Simulation summary

amorphous TiO2 with 4.1 OH per nm², reaction [C5H13O2Si]* + Ru(tmm)(CO)3 → [C5H13O2Si]Ru(tmm)(CO)2* + CO (Ru(tmm)(CO)3 = tricarbonyl(trimethylenemethane)ruthenium) at a full inhibitor layer of trimethoxy(propyl)silane (bound by Si(nPr)(OMe)3 + H* → SiC5H13O2* + CH4O; 2.0 per nm²), 1.46 nm² cell, gas at 10 Pa
functional: transition-state theory on rev-vdW-DF2//r²SCAN+rVV10
remark: not checked against measurements; an unconfirmed saddle; one patch of a glass that a learned potential made; with estimated vibrations
log10(r_net / s⁻¹) per site at 150 °C, competing reactions neglected: -14.9
log10(r_net / s⁻¹) per site at 250 °C, competing reactions neglected: -12.2
log10(r_net / s⁻¹) per site at 350 °C, competing reactions neglected: -10.4